Simulation summary

- RhPt9Ni2 [P4/mmm]: r2SCAN density of states within about 0.4 eV of the Fermi energy 1.207 states/eV per atom, spin polarization near the Fermi level -31.65 %, largest local magnetic moment (spin contribution) 1.057 Bohr magnetons
- GaAlPAs [Pmm2], Te substituting for As, 25% Te: rSCAN computed largest energy gap near the Fermi level 1.060 eV, computed E_LUMO − E_HOMO 0.000 eV
- WMo2Cr [P4mm], (110) surface, 4.3 Å film: r2SCAN density of states within about 0.2 eV of the Fermi energy 1.120 states/eV per atom
- AlPt₂SrTi [I4̄m2, No. 119]: PBEsol density of states within about 0.4 eV of the Fermi energy 0.901 states/eV per atom
- (110)-oriented CoIr₄ surface [I4/m, No. 87], 12.6 Å thick: PBEsol E_vac − EF 5.23 eV
- Bi3Se3O [P63/m], neutral Se vacancy, 28-atom cell, from the pure elements: r2SCAN (remark: doubtful) formation enthalpy 1.35 eV
- CdCs₂HSb [P2₁/m, No. 11]: AM05 volume 38.4 A^3/atom
- GaAlP2 [P3m1], neutral Al vacancy (site 3 of 4), 48-atom cell, from the pure elements: r2SCAN formation enthalpy 5.39 eV
- Se₄SnV [P2/m, No. 10]: HSE06+D3(BJ) magnetic moment 0.15 μB/atom
- (110)-oriented AgLaMgY surface [P4mm, No. 99], 7.9 Å thick: PBEsol surface energy σ 1.00 J/m²
- Zr3CrAl2C2 [P3m1], neutral Al-on-Zr antisite (site 1 of 3), 32-atom cell: r2SCAN average outward relaxation of the first-neighbor shell around the defect -0.014 Å, largest displacement magnitude among host-lattice atoms 0.140 Å
- Rb2ThAg2Se4 [C2/m]: r2SCAN+D3(BJ) computed largest energy gap near the Fermi level 1.611 eV, computed E_LUMO − E_HOMO 1.611 eV
- (001)-oriented lithium cadmium borate surface [P1̄, No. 2], 16.5 Å thick: HISS+SOC computed smallest direct gap 5.394 eV
- CsCl-type ErZn: PBEsol+U+SOC density of states within about 0.2 eV of the Fermi energy 0.981 states/eV per atom, largest local magnetic moment (spin contribution) 2.867 Bohr magnetons, magnitude of the largest atomic orbital magnetic moment 3.383 Bohr magnetons
- Sc₆Se₅Sn [C2/m, No. 12], neutral Se monovacancy (V(Se)) (site 3 of 3), cell size N_atoms = 36: r2SCAN+D3(BJ) density of states within about 0.4 eV of the Fermi energy 0.532 states/eV per atom
- EuH2C2O6 [Amm2], Si substituting for C (site 1 of 3), 1 in 8: PBEsol substitution energy -0.67 eV
- C₄Hf₂SiTi [P3m1, No. 156], Sc incorporated on the Ti sublattice (Sc(Ti)), sublattice concentration 1/4: PBEsol (remark: doubtful) substitution energy 1.20 eV
- NbMoCoAl9 [P312], Ga substituting for Al (site 3 of 4), 1 in 27: LDA density of states within about 0.4 eV of the Fermi energy 0.674 states/eV per atom
- Sr2InAu3Ge4 [P-4m2]: optPBE-vdW density of states within about 0.4 eV of the Fermi energy 0.338 states/eV per atom
- AlInSc₄Se₂ [P2/m, No. 10]: OFR2 density of states within about 0.4 eV of the Fermi energy 0.460 states/eV per atom
- C₂GeV₄Zn [P6̄m2, No. 187]: r2SCAN+rVV10 density of states within about 0.2 eV of the Fermi energy 0.569 states/eV per atom
- InGaS2 [P63mc], neutral Ga vacancy, 32-atom cell: r2SCAN+D3(BJ) average outward relaxation of the first-neighbor shell around the defect -0.528 Å, largest displacement magnitude among host-lattice atoms 1.167 Å
- Ti12AgZn3 [P4/mmm], Cu substituting for Zn (site 2 of 2), 1 in 6: r2SCAN+SOC density of states within about 0.4 eV of the Fermi energy 1.260 states/eV per atom
- Pb₅SSe₃Te [I4mm, No. 107], neutral interstitial H atom (Hᵢ), cell size N_atoms = 30: r2SCAN largest displacement magnitude among host-lattice atoms 0.286 Å